formula  case  functional  remark  ΔΦB,n (> 0 when the effective work function increases) [eV]
single missing O atom in a stack of amorphous Al2O3 between two Ru(0001) electrodes  in a-Al2O3, 3.6 Å from the outermost atomic plane of the electrode at interface 2, coordinated by 3 Al, 10.5×10¹³ cm⁻²  HSE06  one site in one model; run without spin; only its sign was checked against measurements  -0.01
V_O in a stack of (010) m-HfO2 between Mo(110) electrodes  interface #2, 2.2 Å from the electrode's outermost atomic layer, first shell of 2 Hf and 1 Mo, 9.4×10¹³/cm²  PBEsol  one site in one model; only its sign was checked against measurements  -0.03
O vacancy in an a-ZrO2 stack contacted on both sides by TiN(001) electrodes  interface #1, 2.0 Å from the electrode's outermost atomic layer, first shell of 1 Ti and 3 Zr, 8.6×10¹³/cm²  PBEsol  one site in one model; the oxide holds a little charge at the Fermi level; only its sign was checked against measurements  -0.09
La on Hf's site in a stack of orthorhombic Hf0.5Zr0.5O2 between TiN(111) electrodes with 5.6 more O per nm²  2.8 Å from the electrode's outer plane at interface 1, at a site bonded to 7 O, 6.3×10¹³ per cm²  HSE06  one site in one model; run without spin; only its sign was checked against measurements  0.14
N_O in an amorphous-Ta2O5 stack with TiN(001) electrodes on both sides  interface #1, 2.1 Å from the electrode's outermost atomic layer, first shell of 2 Ta and 1 Ti, 8.6×10¹³/cm²  r²SCAN  one site in one model; the oxide holds a little charge at the Fermi level; only its sign was checked against measurements  0.03
Al-for-Ti substitution in a monoclinic HfO2(010) stack with TiN(001) electrodes on both sides and 7.5 extra O per nm²  electrode surface layer at interface 1, local coordination 5×N + 1×O, areal concentration 9.4×10¹³ cm⁻²  r²SCAN  one site in one model; only its sign was checked against measurements  0.01
O_i in an Pt(111)/a-HfO2/Pt(111) stack  1.9 Å from the outermost electrode layer at interface 2, areal density 9.9×10¹³ cm⁻²  HSE06  one site in one model; includes a wider rearrangement of the stack; run without spin; only its sign was checked against measurements  0.55
interstitial O in a stack of monoclinic HfO2(010) between W(110) electrodes with 5.6 more O per nm²  electrode side of interface 1, 3.5 Å from the interface, 9.4×10¹³ /cm²  LAK  one site in one model; includes a wider rearrangement of the stack; only its sign was checked against measurements  0.01
O on N's site in a stack of amorphous HfO2 between TaN(001) electrodes  in the electrode's outer plane at interface 1, at a site bonded to 1 Hf + 5 Ta, 8.0×10¹³ per cm²  LAK  one site in one model; only its sign was checked against measurements  -0.08
interstitial H in a stack of orthorhombic Hf0.5Zr0.5O2 between W(001) electrodes with 6.0 more O per nm²  electrode side of interface 2, 3.1 Å from the interface, 7.5×10¹³ /cm²  PBEsol  one site in one model; only its sign was checked against measurements  0.00
one La atom replacing Mo in the Mo(110)/a-SiO2/Mo(110) structure with 1.8 added O per nm²  interface #1, 1.6 Å from the electrode's outermost atomic layer, first shell of 6 Mo and 2 O, 8.9×10¹³/cm²  LAK  one site in one model; the defect moves or rebonds away from this site; includes a wider rearrangement of the stack; only its sign was checked against measurements  -0.59
Ru vacancy in a stack of amorphous SiO2 between Ru(0001) electrodes with 1.1 more O per nm²  at a depth of 4.2 Å into the electrode from interface 1, bonded to 12 Ru, 10.5×10¹³ cm⁻²  HSE06  one site in one model; run without spin; only its sign was checked against measurements  -0.02
N replacing O in amorphous Al2O3 between molybdenum (110) electrodes  interface #1, 1.1 Å from the electrode's outermost atomic layer, first shell of 1 Al and 3 Mo, 8.9×10¹³/cm²  r²SCAN  one site in one model; only its sign was checked against measurements  0.00
N_O in an amorphous-Al2O3 stack with TiN(001) electrodes on both sides  interface #1, 2.1 Å from the electrode's outermost atomic layer, first shell of 3 Al and 1 Ti, 8.6×10¹³/cm²  r²SCAN  one site in one model; includes a wider rearrangement of the stack; only its sign was checked against measurements  0.18
F on O's site in a stack of amorphous SiO2 between TiN(001) electrodes with 1.7 more O per nm²  2.0 Å from the electrode's outer plane at interface 1, at a site bonded to 2 Si + 1 Ti, 8.6×10¹³ per cm²  r²SCAN  one site in one model; only its sign was checked against measurements  0.13
O vacancy in an a-HfO2 stack contacted on both sides by Ti3AlC(001) electrodes  in a-HfO2, 3.8 Å from the outermost atomic plane of the electrode at interface 1, coordinated by 4 Hf, 7.2×10¹³ cm⁻²  r²SCAN  one site in one model; the oxide holds a little charge at the Fermi level; only its sign was checked against measurements  0.02
oxygen vacancy defect in an amorphous Al2O3 capacitor with top and bottom TaN(001) electrodes and 4.8 more oxygen atoms per nm²  in a-Al2O3, 3.7 Å from the outermost atomic plane of the electrode at interface 2, coordinated by 3 Al, 8.0×10¹³ cm⁻²  r²SCAN  one site in one model; includes a wider rearrangement of the stack; another form of the defect shifts it differently; only its sign was checked against measurements  -0.51